DFT results

- antifluorite K2S: vdW-DF2 lattice constant a 7.495 Å; vs measured: a = 7.406 Å (cubic)